{"compound": "germanium dangling bond with two Si back-bonds and one Ge back-bond near the SiO2/Si0.5Ge0.5(001) interface, Si0.5Ge0.5 relaxed", "system": "0.5 Å into the Si0.5Ge0.5 from interface 2, total charge -1, reaction: Ge-H → H in one of that atom's back bonds", "method": "r2SCAN", "remark": "one path at one site in one model; the products have a lower arrangement; the same calculation in HSE06 missed its lab check", "energy of the final state relative to the neutral passivated site alone and an electron at the conduction edge of Si0.5Ge0.5 [eV]": 1.55}
{"compound": "ordered Ga0.25Al0.75P", "space_group": "#215", "system": "Sb substituting for P (Sb_P), an ordered alloy, in the growth that favours it most, with chemical potentials relative to the elements of 0 eV for Sb and -0.58 eV for P", "method": "r²SCAN with HSE06 band edges", "remark": "not checked against measurements", "formation energy in the 0 charge state with the Fermi level at the valence band maximum [eV]": 0.82, "formation energy ΔEf with the Fermi level at the center of the bandgap [eV]": 0.82}
{"compound": "alpha-quartz SiO2", "space_group": "P3221", "system": "C on Si's site next to interstitial Li, charge 0, spin 1/2, about C1 symmetry, nucleus: O with 1 C at 1.35 Å and 1 Si at 1.64 Å, 1.35 Å from the atom with the most spin", "method": "HSE06", "site-projected net spin of p character (PAW sphere) [electrons]": 0.067}
{"compound": "rutile GeO2", "space_group": "P42/mnm", "system": "Cr on Ge's site, charge 0, spin 1, about D2h symmetry, nucleus: O with 2 Ge at 1.87 to 1.91 Å and 1 Cr at 1.89 Å, 1.89 Å from the atom with the most spin, mean of 4 alike", "method": "r²SCAN on HSE06 geometries", "e²qQ/h for ¹⁷O [MHz]": 6.04, "N↑ − N↓ in the atom's Voronoi cell [electrons]": 0.011}
{"compound": "amorphous In-Ga-Zn-O (In:Ga:Zn = 5:1:3)", "system": "O atom (bonded to 3 In and 1 Zn at 2.01 to 2.29 Å), defect-free, quenched sample 5", "method": "LAK on r²SCAN geometries", "remark": "such values missed their lab check; a learned potential made the glass", "¹⁷O quadrupolar coupling constant C_Q [MHz]": 1.94}
{"compound": "Si dangling bond back-bonded to three O atoms near the interface of SiO2 on Si0.75Ge0.25(001) strained to Si", "system": "3.6 Å into the amorphous SiO2 from interface 2, total charge 0, reaction: Si-H + H2S → Si-SH + H2", "method": "HISS", "remark": "one path at one site in one model; not checked against measurements", "energy of the reaction's starting structure, taking the isolated uncharged passivated site plus H2S in vacuum as zero [eV]": 0.24, "ETS − [E(neutral passivated site) + E(H2S, gas)] [eV]": 2.27}
{"compound": "amorphous In-Zn-O with In:Zn = 1:3", "system": "Zn atom (neighbours O at 1.94, 1.97 and 2.20 Å; H at 1.61 Å; nearest metal Zn at 2.76 Å; 1.61 Å from the defect) at interstitial H (charge -1; as H on metal; nearest metals Zn at 1.6 Å, In at 1.9 Å, Zn at 2.7 Å, Zn at 3.0 Å and Zn at 3.1 Å)", "method": "r2SCAN", "remark": "such values missed their lab check; a learned potential made the glass; usually not the lowest form at this charge", "electric quadrupole interaction constant C_Q(⁶⁷Zn) [MHz]": 27.4, "quadrupole asymmetry parameter η": 0.32}
{"compound": "β-gallia", "system": "Na substituting for Ga (Na_Ga), on the Ga site with 6 O neighbours at a mean 2.00 Å, net spin 1 μB at charge +1 and 0 μB at charge 0", "method": "HSE06", "remark": "the carrier changes its orbital on the way; the host also self-traps holes; such barriers missed their lab check, and real ones can be far lower", "Marcus barrier height for hole trapping at the defect with charge 0 [eV]": 0.01}
{"compound": "bulk GaAs (F-43m) in which Ca substitutes for 6.25% of the Ga (N_Ca = 1.4×10²¹ cm⁻³)", "system": "periodic array of neutral dopants, at the undoped r2SCAN lattice, no spin-orbit coupling", "method": "HSE06 on r²SCAN geometries", "remark": "this method missed its lab check", "calculated change in the gap between the host-like VBM and CBM on doping [eV]": 0.046}
{"compound": "monoclinic ZrO2", "space_group": "P21/c", "system": "Cl on O's site next to Ta on Zr's site, charge -1, spin 1/2, on the O site with 3 Zr at a mean 2.09 Å, about C1 symmetry, nucleus: Zr with 6 O at 2.03 to 2.26 Å and 1 Cl at 2.60 Å, 3.64 Å from the atom with the most spin", "method": "HSE06", "remark": "this charge is never the stable one", "N↑ − N↓ in the atom's Voronoi cell [electrons]": 0.003, "s contribution to the site's PAW-sphere spin magnetisation [electrons]": 0.002, "Nd↑ − Nd↓ in the atom's PAW sphere [electrons]": 0.001}
{"compound": "I-adsorbed Si(100) (θ = 1.7 I/nm², clean starting surface: p(2×2), buckled dimers)", "system": "1.18 nm² cell", "method": "r²SCAN+rVV10", "broken backbonds per supercell": 0}
{"compound": "Mg and Sn co-doped wurtzite GaN (12.5% and 12.5% of cation sites, respectively)", "system": "stress-free, one quasi-random Ga36Mg6Sn6N48 cell, single domain", "method": "r2SCAN", "remark": "not checked against measurements", "e33 piezoelectric coefficient [C m⁻²]": 0.98, "e31 piezoelectric coefficient [C m⁻²]": -0.47, "e15 piezoelectric coefficient [C m⁻²]": -0.31, "effective thin-film piezoelectric coefficient e31,f [C m⁻²]": -0.74}
{"compound": "vacancy on the Ga site near the interface of HfO2 and GaN (0001)", "system": "6.1 Å into the GaN from interface 1, the Ga face, (0001), of GaN against HfO2, at a site bonded to 4 N", "method": "HISS", "remark": "one site in one model; the defect moves or rebonds away from this site; a broken-symmetry spin state; the same calculation in HSE06 missed its lab check", "U_eff (q = +2) [eV]": -0.41, "U_eff (q = +1) [eV]": 0.23}
{"compound": "CoSi2 (cobalt disilicide)", "space_group": "#225", "system": "randomly placed Sn atoms on Si sites, 12.1 per 100 lattice sites, or 18% of the Si sites", "method": "r²SCAN on PBEsol geometries", "approximate Co share of the projected DOS at the Fermi level [%]": 74, "approximate Si share of the projected DOS at the Fermi level [%]": 16, "approximate Sn share of the projected DOS at the Fermi level [%]": 10}
{"compound": "clean InAs(110)", "system": "reaction AsH3(g) → AsH2* + H* (dissociative adsorption; AsH2 goes to the In atom and H to the As atom) at two bonded surface atoms (bare In and bare As), 1.57 nm² cell", "method": "ωB97M-V//r²SCAN+rVV10", "remark": "not checked against measurements", "adsorption energy before reaction (negative if bound) [eV]": -0.62, "energy of the product relative to the separated reactants [eV]": -0.72}
{"compound": "amorphous In-Ga oxide (In:Ga = 1:5)", "system": "O atom (bonded to 2 In and 1 Ga; 2.81 Å from the defect) at an O vacancy holding one H (charge -1; as H on metal; the missing O was bonded to 3 Ga; nearest metals Ga at 2.0 Å, Ga at 2.2 Å, Ga at 2.2 Å, Ga at 3.4 Å and In at 3.5 Å)", "method": "r2SCAN", "remark": "not checked against measurements; a learned potential made the glass; it may ionize in a larger cell; metals trap two of the electrons, and in HSE06 such forms are almost never as stable as charge +1; without the cell's charged background, about 0.2 eV higher per unit of positive charge; with the core hole its sign may differ", "O 1s BE shift (initial state only) vs. mean O BE of the defect-free film [eV]": -0.92, "initial-state O 1s core-level shift (CLS) from the same atom's binding energy in the pristine structure [eV]": -0.01}